Measurements on TiSi (orthorhombic, Pnma) find a formation enthalpy of -39.2 kcal/mol, or -0.85 eV/atom. r²SCAN+SOC predicts that orthorhombic TiSi (space group Cmcm) (remark: doubtful: it includes the strain energy of another functional's geometry) has an E$_{f}$ of -0.8 eV per atom.